First-principles data

At the PBEsol level, Y₃Ir₂In₄ (P6̄) shows a DOS near EF (about ±0.4 eV) of 0.562 states/eV per atom.
At the N12 level, a neutral N interstitial in Ba2S (P4/nmm) (24-atom cell) shows a DOS near EF (about ±0.4 eV) of 0.757 states/eV per atom.
According to PET-MAD-S 1.6 (machine-learned potential), Au4Cu2Zn3 (C2/m) has a mean atomic volume of 15.1 Å3/atom.
According to r2SCAN, LaNiGe(112̄0) (P6₃/mmc) (8.2 Å slab) has a surface formation energy of 1.36 J/m².
At the LDA level, WTi₂S₆ (P3̄1m) (remark: doubtful) shows a mean atomic volume of 17.6 Å3/atom.
According to HSE06, La₃Pt₃InSn₂ (Amm2) has a mean atomic volume of 23.7 Å3/atom.
According to r2SCAN+rVV10, Au replacing Cu in MgCu₂In (P6₃/mmc) (1 out of 12) has a ΔE_sub of -0.68 eV.
According to PBEsol, the (11-20) surface of Nb2GaC MAX phase (P63/mmc) (7.8 Å film) has a surface formation energy of 2.75 J/m².